DFT results

[HSE06-D3(BJ)//r²SCAN+rVV10] otherwise adsorbate-free Si(001) 2×1 surface with one Ge atom in the subsurface directly under the adsorption site, reaction H* + H* → H2(g) (recombinative desorption) at neighbouring atoms of two dimers in one row (Si-H and Si-H), 2.36 nm² cell (remark: r2SCAN+rVV10 missed its lab check on barriers; a bare dimer is flat rather than buckled in some state): activation barrier = 2.21 eV, reverse barrier (from the adsorbed products) = 0.10 eV
[rev-vdW-DF2//r²SCAN+rVV10] Si(100)-(2×1), with one Cl on each dimer atom, etch step (*Si)2(*SiCl)SnCl + HCl(g) → (*Si)(*SiCl)SnCl2 + *SiH (HCl breaking the Sn-Si back bond; Sn in place of the reacting Si atom), 1.18 nm² cell (remark: r2SCAN+rVV10 missed its lab check on barriers; a higher saddle may lie on the way; a lower path may exist): activation barrier (from the adsorbed state) = 1.47 eV, transition-state energy (relative to the separated reactants) = 1.28 eV, reverse barrier = 1.10 eV, overall barrier (largest rise from any state to a later one) = 1.47 eV